We ran DFT-r2SCAN on RaPt5Si12 [C2/m] and found that its Wulff shape elongation is 1.05, its equilibrium crystal shape (ECS) flatness is 1.1, its percentage of total facet area from the dominant form in the equilibrium morphology is 18 %, its weighted surface energy of the Wulff shape is 1.09 J/m², its 5 nm particle formation energy is -0.330 eV/atom and its sphericity of the Wulff shape is 0.95.
When CuHg2GaSe4 [I-42m] is calculated with DFT-HSE06, the formation energy from the elements is -0.46 eV/atom.